Crystal; Space group; Method; Reflectance at a wavelength of 450 nm [%]; Reflectance at a wavelength of 550 nm [%]; Reflectance at a wavelength of 633 nm [%]; Reflectance at a wavelength of 650 nm [%]
Ca1 Ir1 Mg1; Pnma; r2SCAN; 52; 53; 54; 54
Cu1 Ir1 Ni2; Cmmm; r2SCAN; 64; 68; 70; 70
Cr1 Ir1 Mn1 Si1; F-43m; r2SCAN; 48; 48; 46; 46
In2 Rh1 Zr6; P-62m; r2SCAN; 49; 49; 53; 53
Al1 Pt1 Sr1; Pnma; r2SCAN; 54; 50; 51; 53
Ga1 Ta1 Zr1; Fmmm; r2SCAN; 51; 50; 53; 53
SmPtGa; Pnma; r2SCAN; 44; 47; 57; 57
Dy2 In1 Ni2; Cmmm; r2SCAN; 49; 52; 58; 59